| Compound | Space group | System | Theory | Remark | Result |
|---|---|---|---|---|---|
| In2SrS4 | I422, #97 | - | HSE | - | median energy of the optical transitions 7.029 eV |
| Y2Sc2In3N7 | C2/m | neutral Y vacancy, 42-atom cell, from the pure elements | GGA-PBEsol | - | formation energy 8.4 eV |
| SnZnCa(001) | Pnma, #62 | 4.0 Å thin film | AM05 | doubtful: it includes the strain energy of another functional's geometry | surface energy 0.9 J/m2 |
| VNCl4 | P-1, #2 | neutral N monovacancy (v_N), 36-atom supercell, elemental reference states | HSE06+D3(BJ) | doubtful: it includes the strain energy of another functional's geometry | formation energy -1.8 eV |
| GaCuLaCa(110) | F-43m, #216 | 7.7 Å thin film | LDA | doubtful: it includes the strain energy of another functional's geometry | surface energy 0.9 J/m2 |
| Sr6Mg2N | Fm-3m | neutral Sr interstitial, 36-atom cell, from the pure elements | OFR2 | doubtful: it includes the strain energy of another functional's geometry | formation energy 2.0 eV |
| Ga4CdO7 | C2/c, #15 | - | DD-RSH-CAM | - | calculated widest gap near the Fermi level 5.751 eV; calculated gap between filled and empty levels 5.751 eV |
| Ta2NbTi5C6 | Amm2, #38 | - | MS0 | - | density of states within about 0.4 eV of the Fermi level 0.302 states/eV per atom |
| Ge4C | P-1 | Bi substituting for Ge (site 1 of 4), 1 in 24 | r2SCAN+SOC | - | density of states within about 0.4 eV of the Fermi level 0.112 states/eV per atom |
| FeCr3Nb2 | R-3m, #166 | Ta replacing Nb (Ta_Nb), site fraction 1/8 | r²SCAN | - | density of states within about 0.4 eV of the Fermi level 0.794 states/eV per atom; spin polarisation near the Fermi level 23.04 %; net spin moment of the cell 13.7 μB; largest spin moment on one atom 2.504 μB |
| Pd3AuZn4 | P4/mmm | (110) surface, 4.1 Å film | r²SCAN | - | surface energy 1.3 J/m2 |
| Co5Ge3(10-11) | P63/mcm, #193 | 5.6 Å thin film | PBEsol+DMFT | - | largest lasting moment of a d shell in the paramagnet 1.082 μB; largest instantaneous moment of a d shell 1.657 μB; mass enhancement of the quasiparticles 2.364 |
| Li2TeI6 | - | neutral Te monovacancy (V_Te) in a sheet, periodic cell with 63 atoms | GGA-PBEsol | - | work function 5.7 eV |
| In6YCa | P4/mmm, #123 | Hf replacing Y (Hf_Y), site fraction 1/4 | GGA-PBEsol | - | substitution energy 1.5 eV |
| Ga3CuIr4(100) | I4/mmm, #139 | 6.4 Å thin film | HISS | - | work function 5.0 eV |
| CuHf3(110) | P4/mmm, #123 | 6.6 Å thin film | HSE | - | calculated band gap 0.0 eV |
| AgLaCs2I6 | - | (10-10) thin film, about 7 Å thick, with bromine in place of the outermost iodine | HSEsol | - | calculated smallest direct gap 3.835 eV |
| ZnHg2Cd2Se5 | Cm, #8 | - | HSE | - | calculated band gap 0.9 eV |
| Mo2CeCSi2 | P4/mmm, #123 | - | r²SCAN | - | density of states within about 0.4 eV of the Fermi level 1.183 states/eV per atom |
| Mo3Ti3Ge2Si | P-62m, #189 | - | GGA-PBEsol | - | volume 15 Å³/atom |
| Cu3Na2KP2 | R-3m, #166 | Mg replacing Na (Mg_Na), site fraction 1/8 | optB88-vdW | doubtful: it includes the strain energy of another functional's geometry | substitution energy 0.9 eV |
| CsSiTe3 | Cc | - | HSE | - | calculated widest gap near the Fermi level 1.955 eV; calculated gap between filled and empty levels 1.955 eV |
| SnAgSb | F-43m, #216 | - | LAK | doubtful: it includes the strain energy of another functional's geometry | formation energy 0.2 eV/atom |
| Y2ScRh3 | - | (010) film, about 14 Å thick ({110} on the underlying cubic axes), with Co for the outermost Rh | GGA-PBEsol | - | mean distance to the nearest neighbour 2.719 Å; height between the outermost atoms 11.65 Å; distance from a replaced site to the nearest atom of the rest of the film 2.490 Å |
| ZnHgS2 | Pmn21, #31 | - | MS1 | - | calculated smallest direct gap 0.804 eV |
| KInSe | Cmcm | - | r²SCAN | - | calculated band gap 0.3 eV |
| MnPbTeO6 | P312 | neutral O vacancy, 27-atom cell | r2SCAN+rVV10 | not the ground state | net spin moment of the cell 9 μB; largest spin moment on one atom 2.666 μB |
| Zr3S4Se2 | P-3m1, #164 | Te replacing Se (Te_Se), site fraction 1/14 | rev-vdW-DF2 | doubtful: it includes the strain energy of another functional's geometry | substitution energy 0.8 eV |
| SnPb3S4 | P21/m, #11 | neutral S monovacancy (V_S) (next to 5 Pb and 1 Sn), 32-atom supercell, elemental reference states | PET-OMat-S (machine-learned potential) | - | formation energy 2.1 eV |
| Ga2InPtLa(100) | P4/nmm, #129 | 8.8 Å thin film | optB86b-vdW | doubtful: it includes the strain energy of another functional's geometry | surface energy 1.2 J/m2 |
| Ga3AgAu4La2 | C222, #21 | Sn replacing Ga (Sn_Ga) (4-fold site), site fraction 1/9 | r2SCAN+SOC | - | density of states within about 0.4 eV of the Fermi level 0.521 states/eV per atom |
| tetragonal WCaO4 | - | Sc replacing Ca (Sc_Ca), site fraction 1/8 | r²SCAN | - | net spin moment of the cell 1 μB; largest spin moment on one atom 0.191 μB |